Calculated properties

## Ba2Mg8Mn3Rh6Pd6 [No. 166]
r2SCAN+rVV10 results
ΔE_f: -0.53 eV/atom

## Y2Ir6Si [No. 225]
r2SCAN results
ΔE_f: -0.67 eV/atom